compound; symmetry; system; theory; result; observed
Th-Ni-Pt compound Th3NiPt2; No. 63; (201) surface, without spin polarization; DFT (r2SCAN); work function 3.11 eV; -
La2CdAs2P2; No. 4; -; DFT (r2SCAN); magnetic moment 0.00 μB/atom; -
Li2Si4O9; P21/c; -; DFT (r2SCAN); "mean surface energy of the equilibrium shape 0.60 J/m²; share of the equilibrium shape on its main form of face 73 %; flatness of the equilibrium shape 5.12"; -
CsSrHf6N9; P312; -; DFT (r2SCAN); magnetic moment 0.00 μB/atom; -
PbZn8Ge3O16; No. 3; Li(Zn); derived from HSE06, and from the study of a defect (r²SCAN, against HSE06's band edges); distance of the dopant's acceptor level from the nearer band edge 0.65 eV; -
Zr-Co compound Zr5Co4; No. 217; -; DFT (r2SCAN); formation energy -0.22 eV/atom; -
HfGa; Cmcm; (111) surface; DFT (r2SCAN); work function 4.50 eV; -
Fe-Zn compound Fe9Zn; No. 65; -; DFT (r2SCAN); bulk modulus 165 GPa; -
strontium tantalum oxide (SrTa2O6); No. 83; -; hybrid DFT (HSE06); "calculated least direct gap 4.22 eV; density 7.46 g/cm³; energy above competing phases 48 meV/atom"; SrTa2O6 (orthorhombic, Pnma): band gap 4.4 eV
yttrium nickel silicide (Y3Ni2Si3); No. 63; -; DFT (r2SCAN); volume 18.2 Å³/atom; -
K2LiGdH6; Fm-3m; (110) surface; r²SCAN+rVV10; surface energy 0.33 J/m2; -
Sr4GeTe2; No. 9; -; r²SCAN+rVV10; volume 33.9 Å³/atom; -
tantalum vanadium gold carbide (TaV2Au2C2); No. 194; -; DFT (r2SCAN); "density 12.77 g/cm³; cohesive energy 6.05 eV/atom; states at Fermi level 0.492 per eV per atom"; -
lithium zinc aluminum sulfide (LiZnAlS3); No. 36; -; r²SCAN+rVV10; "shear modulus 25 GPa; Young's modulus 66 GPa"; -
(21-30)-oriented SnP2O7 surface; No. 176; -; r²SCAN+rVV10; "semilocal ionisation energy 10.38 eV; semilocal electron affinity 5.22 eV"; -
Na15W4O20; P-1; -; r²SCANh; volume 12.3 Å³/atom; -
Cd7Zn2(OH)Se2S6Cl; P21/m; (001) surface; HSE06, as a correction to r²SCAN+rVV10; "ionisation energy by HSE06 at the most stable face 7.42 eV; electron affinity by HSE06 5.16 eV"; -
nickel platinum antimonide (Ni6PtSb); No. 225; -; DFT (r2SCAN); volume 12.3 Å³/atom; -
bismuth magnesium scandium oxide (BiMg2ScO6); No. 146; -; DFT (r2SCAN); volume 11.5 Å³/atom; -
Y2TeO6; No. 150; -; hybrid DFT (HSE06); "calculated least direct gap 5.32 eV; calculated band gap with spin-orbit coupling 5.20 eV"; -
RbInW2O8; C2/c; -; DFT (r2SCAN); "density 6.88 g/cm³; energy above competing phases 12 meV/atom; cohesive energy 5.74 eV/atom"; -
La2GaO2Cl; No. 63; -; r²SCAN+rVV10; magnetic moment 0.00 μB/atom; -
CaY4Mg3Al4Hf4O24; No. 82; -; hybrid DFT (HSE06); calculated band gap 6.50 eV; -
titanium tantalum nitride (Ti24TaN26); No. 156; -; DFT (r2SCAN); magnetic moment 0.00 μB/atom; -
ytterbium niobium carbide (Yb6Nb34C39); No. 87; -; DFT (r2SCAN); volume 11.7 Å³/atom; -
copper hafnium tantalum oxide (Cu3HfTa3O11); No. 15; -; r²SCAN+U; volume 11.9 Å³/atom; -
cesium gallium telluride (CsGa3Te4); No. 10; -; r²SCAN+rVV10; formation energy -0.61 eV/atom; -
Sc-Pd-Sn compound ScPdSn; No. 216; -; DFT-PBEsol; "shear modulus 33 GPa; Young's modulus 89 GPa"; -
KYGeS3; No. 11; -; r²SCAN+rVV10; "density 3.32 g/cm³; energy above competing phases 54 meV/atom; cohesive energy 4.63 eV/atom"; -
Ti7SnB12Sb; P3m1; -; DFT (r2SCAN); "largest atomic moment 0.09 μB; magnetisation 0.02 T; size of the spin polarisation at Fermi level 13 %; lead of parallel spins over the best other order 4 meV per magnetic atom"; -
Sc2Zr2GeSi2Se; Cmcm; -; DFT (r2SCAN); formation energy -1.16 eV/atom; -
zinc indium tin nitride (ZnInSnN3); No. 9; -; r²SCAN+rVV10; formation energy -0.14 eV/atom; -